DFT results

r2SCAN on HSE06 geometries run on 4H-SiC (P63mc), Ti on Si's site next to interstitial N, 4H polytype, charge 0, spin 1/2, on the quasi-cubic site of Si, about Cs symmetry, nucleus: Si with 4 C at 1.85 to 1.89 Å, 2.65 Å from the atom with the most spin, mean of 2 alike (remark: the isotropic part lacks core polarization) finished: isotropic hyperfine constant a(²⁹Si) = -98.1 MHz, axial spin-dipolar term b of the ²⁹Si A-tensor (A∥ = a_iso + 2b) = -13.9 MHz
r2SCAN on HSE06 geometries run on Si, chromium–zinc defect pair (Cr_i–Zn_Si), charge -1, spin 5/2, about C3v symmetry, nucleus: Si with 3 Si at 2.34 to 2.38 Å, 1 Zn at 2.45 Å and 1 Cr at 2.68 Å, 2.68 Å from the atom with the most spin, mean of 3 alike (remark: rough, as it's sensitive to the k-mesh; the isotropic part lacks core polarization) finished: isotropic hyperfine constant a(²⁹Si) = 4.80 MHz, axial spin-dipolar term b of the ²⁹Si A-tensor (A∥ = a_iso + 2b) = -1.90 MHz
DD-PBE0 on HSE06 geometries run on zincblende SiGe, mercury incorporated on the silicon sublattice, an ordered alloy, charge +1, spin 3/2, about Td symmetry, nucleus: Si with 4 Ge at 2.38 to 2.40 Å, 3.96 Å from the atom with the most spin, mean of 12 alike (remark: the ground state is unsure; probably depends on the cell's size; sensitive to the k-mesh; the isotropic part lacks core polarization) finished: isotropic hyperfine constant a(²⁹Si) = 0.13 MHz, axial spin-dipolar term b of the ²⁹Si A-tensor (A∥ = a_iso + 2b) = -1.14 MHz